Computed values

zinc selenide ZnSe [No. 216], Shockley partial with its Burgers vector at 30° to the dislocation line, Burgers vector 1/6⟨112⟩, line along ⟨110⟩, glide plane (111), core structure: glide set, unreconstructed, dipole array with cores 19 Å apart; dielectric-dependent r²SCAN hybrid on r²SCAN geometries (remark: the same calculation in HSE06 missed its lab check); E_HOMO − E_VBM(bulk) over both dislocation cores, with bulk Eg = 2.83 eV: 0.81 eV; LUMO energy above the bulk valence-band edge, both cores considered, with a bulk bandgap of 2.83 eV: 2.70 eV
reaction CpH* → (Cp)* + H* on Rh(111) precovered with 7.9 CO per nm², 1.01 nm² surface supercell; rev-vdW-DF2 (remark: this method missed its lab check on clean surfaces' barriers); activation energy (Ea) relative to the adsorbed reactant state: 0.25 eV; transition-state energy relative to the separately adsorbed products: 0.73 eV; TS energy shift, covered minus clean surface, gas-referenced: 0.36 eV
one Sb atom on defect-free freestanding single-layer 1H-WSe2, at the first-order saddle point of the penetration path; r²SCAN+rVV10; vertical distance from the sheet midplane: 1.23 Å; Sb Bader charge: 0.48 e; Hirshfeld spin population of Sb, N↑ − N↓: 0.16 Bohr magnetons; net spin magnetization: 1 Bohr magnetons; shortest Sb–Se interatomic distance: 2.47 Å; shortest Sb–W interatomic distance: 2.59 Å
Zr single atom on freestanding 1H-MoS2 (monolayer) with a 21.8° tilt grain boundary of 5-7 dislocation cores and S-S bonds, initial adsorption site, periodic layer of 120 atoms per supercell; r²SCAN+rVV10 (remark: the cell has a second, opposite boundary); top filled electronic level, measured from the vacuum level on the side where the atom sits: -5.10 eV; lowest unoccupied level relative to vacuum on the atom side: -4.98 eV
bare monoclinic HfO2(-111), Ga atom (bonded to 3 C, and to O of the surface) of intact adsorbed GaEt3, coverage 0.76 per nm²; HSE06 ΔSCF on r²SCAN+rVV10 geometries (remark: its lab check passed, but had no case like this; its calibration, in a metal, may not carry over); Ga 2p3/2 core-electron binding energy (CEBE) from the adsorbate-free substrate's vacuum level on a scale anchored to one measured line: 1121.07 eV
HF adsorbed on hydroxylated anatase TiO2(001), with 4.7 terminal OH per nm², coverage 0.78 per nm², reacted: split into F (on Ti) and H (on O), 1 F-H bond opened; r²SCAN+rVV10 (remark: not checked against measurements; the real surface's reconstruction is left out; other products may be lower); energy of reactive adsorption from the gas phase, negative for exothermic adsorption: -1.16 eV
wurtzite Ga0.75Sc0.25N doped with 12.5% In on the cation sites, zero stress, one Ga30Sc12In6N48 special quasirandom structure (SQS); DFT (LDA) (remark: not checked against measurements); ε11^S (static, ⊥ c): 10.92; static dielectric constant along c at fixed strain: 13.11
amorphous In-Ga-Zn oxide (In:Ga:Zn = 1:1:4), O vacancy (charge +1; the missing O was bonded to 4 Zn; nearest metals Zn at 1.9 Å, Zn at 1.9 Å, Zn at 2.7 Å, Zn at 2.7 Å and Zn at 3.4 Å); hybrid DFT (HSE06) (remark: not checked against measurements; a learned potential made the glass; it may ionize in a larger cell); energy measured from the midpoint of the two neighbouring charge states' energies (never thermodynamically stable if positive): 0.45 eV
H-terminated Si(001)-(2×1) apart from the reaction site, with one subsurface C atom directly below the reaction site, reaction Cl* + H* → HCl(g) (recombinative desorption) at the two atoms of one dimer (Si-Cl and Si-H), surface cell area 2.36 nm²; HSE06-D3(BJ)//r²SCAN+rVV10 with a CCSD(T) cluster correction (remark: not checked against measurements); reaction energy with products at infinite separation: 3.14 eV; reaction energy to the adsorbed products, before desorption: 2.96 eV; energy required to desorb the gaseous product: 0.18 eV
CFBr⁻ formation by electron attachment to gas-phase CHFBr with loss of a neutral hydrogen atom; ωB97M-V//ωB97X-D3(BJ) (remark: not checked against measurements); thermodynamic threshold (T = 0 K): 1.94 eV
silanol-terminated SiO2(101) in the α-cristobalite structure, αOH = 4.9 OH/nm² (single silanols only), reaction O-SiH2I* + O3 → O-SiHI(OOOH)* (oxidant's insertion; following O-H* + SiH2I2 → O-SiH2I* + HI; the grafted Si is bonded to one O of the surface), surface cell area 1.63 nm²; r²SCAN+rVV10; Bader charge of reacting Si (TS): 2.67 e; Bader charge of reacting H (TS): -0.25 e
amorphous Ga-Zn oxide (Ga:Zn = 1:1), O atom (bonded to 3 Ga; 2.71 Å from the defect) at an O vacancy (charge 0; the missing O was bonded to 3 Ga; nearest metals Ga at 1.5 Å, Ga at 1.7 Å, Ga at 2.7 Å, Zn at 3.1 Å and Zn at 3.2 Å); DFT (r2SCAN) (remark: such values missed their lab check; a learned potential made the glass); electric quadrupole coupling constant C_Q of the O-17 nucleus: 4.64 MHz; η (EFG): 0.42
anatase TiO2 with 1 La for Ti and 1 Sb for Ti in 8 formula units, lowest arrangement found, stress-free, space group P1, the ideal anatase cell's axes a ≤ b, single domain at 0 K and fixed strain; DFT (PBEsol) (remark: the same calculation in r2SCAN+rVV10 missed its lab check; seems to include a switch that may be irreversible; the cell is polar, so this may be a frozen ferroelectric's response); dielectric constant along b between fields of ±1 MV/cm: 74.9; induced polarization ΔPb at 1 MV/cm (E ∥ b, polarity with the weaker response): 3.94 μC cm⁻²; stored energy density at 1 MV/cm along the b axis for the stiffer field polarity: 1.78 J/cm³; P_ind along b at 1 MV/cm (softer field polarity): 9.14 μC cm⁻²; stored energy density at 1 MV/cm along the b axis for the softer field polarity: 2.69 J/cm³
the aqueous oxidation of the Ge-Si bond of GeH-Si at a corner of a ten-atom cage cut from silicon and capped with H, as on a (111) face, with Si elsewhere (a cluster model of SiGe) by peracetic acid, 3 further explicit waters, etchant at 1 mol/L, multistep oxidation; ωB97M-V/SMD//B3LYP-D4 (remark: this method missed its lab check); ΔE_elec of the reactant complex vs. separated reactants: -33.1 kJ mol⁻¹; electronic energy change from the isolated reactants to the first TS (silicon–oxygen bond formation and 2 hydrogen transfers): 39.2 kJ mol⁻¹; electronic energy of the intermediate relative to the separated reactants (with the bond whole): 32.7 kJ/mol; electronic energy of the second transition state relative to the separated reactants (Ge-O forms, Ge-Si breaks, O-O breaks and 2 H transfers): 63.4 kJ/mol; ΔE_elec of the product complex vs. separated reactants: -442.8 kJ mol⁻¹
Mn→Al substitution (Mn in place of Al) at the Σ3 (111)[1-10] symmetric tilt GB in CsCl-structure IrAl, solute concentration at the boundary of 1 atom/0.62 nm²; DFT (PBEsol) (remark: not checked against measurements); lowest segregation energy, referenced to a substitutional site in bulk IrAl (negative values favour segregation): 0.09 eV
wurtzite Zn0.67Mg0.33O with cerium substituted on 4.17% of cation sites and a compensating cation-vacancy concentration of 4.17% of cation sites, zero stress, one Zn28Mg16Ce2O48 special quasirandom structure (SQS); DFT (LDA) (remark: not checked against measurements); longitudinal bulk acoustic wave velocity along the c axis, open circuit: 5.45 km s⁻¹
hydroxylated monoclinic ZrO2(-111), with 4.5 bridging OH per nm², reaction [C4H8O]H* + HfCl4 → [C4H8O]HfCl3* + HCl at a full inhibitor layer of butanal (bound by butanal + H* → C4H9O*; 3.0 per nm²), 1.33 nm² cell, gas at 10 Pa; transition-state theory on HSE06-D3(BJ)//r²SCAN+rVV10 (remark: not checked against measurements; an unconfirmed saddle; the separated products may be too high; with estimated vibrations); log10 of the net turnover frequency in s⁻¹ at 150 °C, neglecting competing reactions: 4.2; log10 of the net turnover frequency in s⁻¹ at 250 °C, neglecting competing reactions: 4.1; log10 of the net turnover frequency in s⁻¹ at 350 °C, neglecting competing reactions: 4.1
Σ17 (223)[1-10] symmetric tilt grain boundary in bcc Nb; LAK + Landauer transport (remark: the same calculation in r2SCAN missed its lab check); AR: 0.545 fΩ m²; 1 − T̄ (T̄ = mean electron transmission probability): 50.1 %; area-normalised Landauer conductance, G/A: 0.9198 ×10¹⁵ S/m²
isolated system of one neutral technetium atom and one neutral lanthanum atom, lowest-lying electronic state obtained; scalar-relativistic r²SCAN; E(HOMO) at a distance of 0.35 Å: -3.32 eV; E(HOMO) at a distance of 0.4 Å: -4.64 eV; E(HOMO) at a distance of 0.45 Å: -4.91 eV; E(HOMO) at a distance of 0.5 Å: -4.07 eV; E(HOMO) at a distance of 0.6 Å: -4.72 eV; E(HOMO) at a distance of 0.7 Å: -3.56 eV
transition state in the aqueous cleavage of the Ge-Si bond of GeH(SiH3)2-SiH3 (a cluster model of SiGe) by HF2⁻, 3 further explicit waters, etchant at 1 mol/L, direct path with no adduct; at this point: Si-F forms, Ge-F forms, Ge-Si breaks and H transfer; B3LYP-D4/C-PCM; distance between the central Ge and the leaving Si: 3.174 Å; absolute value of the imaginary frequency: 144 cm⁻¹; interatomic distance r(Ge-F) for the developing bond: 1.911 Å; angle of the bond being formed to the leaving-group bond: 161 degrees
bare, unpassivated (110) RuAl, C atom (bonded to 2 H and 2 C; C-C 1.50 to 1.52 Å) of intact adsorbed Ru(EtCp)2, surface concentration Γ = 1.00 nm⁻²; PBEsol ΔSCF on r²SCAN+rVV10 geometries (remark: its lab check passed, but had no case like this; partly dissociated, with a bond stretched by over 18%; at best metastable, as a reacted form is lower); carbon 1s electron binding energy below the Fermi level after calibration against a single experimental peak: 285.12 eV
clean Si(001)-2×1, reaction Ge2H6(g) → Ge2H5* + H* (dissociative adsorption) at the two atoms of one dimer (bare Si and bare Si), 2.36 nm² cell; transition-state theory on r²SCAN+rVV10 (remark: this method missed its lab check on barriers); lg(r/s⁻¹) per free surface site, gas → TS, 1 Torr, 400 °C: 3.9; lg(r/s⁻¹) per free surface site, gas → TS, 1 Torr, 600 °C: 3.3; lg(r/s⁻¹) per free surface site, gas → TS, 1 Torr, 800 °C: 3.0; lg(r/s⁻¹) per free surface site, gas → TS, 1 Torr, 1000 °C: 2.8; lg(k/s⁻¹), adsorbed state → TS, at 400 °C: 10.1; lg(k/s⁻¹), adsorbed state → TS, at 600 °C: 10.5
initially bare amorphous InGaZnO4, after adsorbing 12.0 HF per nm², 1.16 nm² cell; r²SCAN+rVV10 (remark: a rebuilt layer, which a real surface needn't reach; one patch of a glass that a learned potential made); mean QTAIM (Bader) atomic charge of added H bonded to 1 O: 0.64 e; mean bonded H-O interatomic distance, added H attached to 1 O: 0.983 Å
bond scission of adsorbed CH2CN that gives CHCN* and H* on molybdenum (110); rev-vdW-DF2; stretched C-H bond length in the TS geometry (bond breaking): 1.45 Å; magnitude of the imaginary frequency at the transition state in the rigid-slab approximation: 962 cm⁻¹; total net Bader charge of the adsorbed species in the TS geometry: -1.73 e; ZPE correction to the forward barrier: -0.18 eV
bare Cu(111), reaction MoO2Br2 → MoO2Br* + Br*, 0.88 nm² cell; r²SCAN+rVV10 (remark: not checked against measurements); energy of the adsorbed products relative to the separated reactants: -2.15 eV
a 5-layer stack of WSe2 in AbA CaC BcB CaC AcA stacking, sites lettered from the bottom, anions in capitals; HSE06 on r²SCAN+rVV10 geometries (remark: not checked against measurements); calculated VBM–CBM gap: 1.64 eV
tetragonal perovskite BaTiO3, substitutional N impurity at the O site (NO), 2c site, 2-fold coordinated by titanium, average site–Ti distance 1.99 Å; DD-RSH-CAM (remark: the perfect host is probably unstable at 0 K; a charge may not be stable; this method missed its lab check); trap level Et − Ev (4+/3+): 1.72 eV; trap depth Ec − Et (4+/3+): 2.63 eV; trap level Et − Ev (3+/2+): 1.89 eV; trap depth Ec − Et (3+/2+): 2.46 eV
a-InZnO (In:Zn = 1:1), O atom (bonded to 4 Zn; 3.73 Å from the defect) at interstitial H (charge +1; as a hydroxyl; nearest metals Zn at 2.2 Å, Zn at 2.4 Å, Zn at 2.5 Å, In at 2.6 Å and In at 2.7 Å); DFT (r2SCAN) (remark: not checked against measurements; a learned potential made the glass; includes a lasting rearrangement of the glass; without the cell's charged background, about 0.2 eV higher per unit of positive charge; with the core hole its sign may differ); initial-state O 1s core-level shift (CLS) from the mean O binding energy in the defect-free film: 0.23 eV; initial-state oxygen 1s core-electron binding energy minus that of the same atom without the defect: 0.22 eV
free-standing (11-20)-cut membrane of corundum-structured Al2O3 (R-3c) comprising 6 cationic layers, indices referred to a 4.8 × 4.8 × 13.0 Å cell, 1 O adsorbed as peroxide per 36 Å² surface cell on each side; r²SCAN+rVV10 (remark: not checked against measurements); avg. cation Bader charge, cation layer no. 1 from surface, avg. of both faces: 2.50 e; avg. cation Bader charge, cation layer no. 2 from surface, avg. of both faces: 2.52 e; avg. cation Bader charge, cation layer no. 3 from surface, avg. of both faces: 2.52 e
RhSi [Pnma], randomly placed Rh atoms on Si sites, 3.0 per 100 lattice sites, or 6% of the Si sites; LDA on PBEsol geometries (remark: a cell changed shape, which a film might not allow); Fermi-level DOS per atom: 0.41 states/(eV atom)
the reaction SiHI2* → SiI2* + H* on Ru/Si-terminated CsCl-type RuSi(110); r²SCAN+rVV10//rev-vdW-DF2 (remark: the same calculation in rev-vdW-DF2 missed its lab check); activation energy (Ea) relative to the adsorbed reactant state: 0.85 eV
the aqueous cleavage of the Ge-Si bond of Ge(SiH3)3-SiH3 (a cluster model of SiGe) by OH⁻, 3 further explicit waters, etchant at 1 mol/L, direct path with no adduct; ωB97M-V/SMD//B3LYP-D4 (remark: this method missed its lab check; ωB97M-V's barriers for Ge and SiGe are far above those from measured etch rates); contribution of the gas-phase electronic energy to Δ‡G at T = 25 °C: 18.0 kJ mol⁻¹; continuum solvation contribution to ΔG‡ at 25 °C: 66.5 kJ mol⁻¹; ZPE correction to the activation free energy at 25 °C: -4.6 kJ mol⁻¹; thermal contribution to the activation enthalpy (excluding zero-point energy) at 25 °C: -0.6 kJ mol⁻¹; −TΔS contribution to ΔG‡ at 25 °C: 54.4 kJ mol⁻¹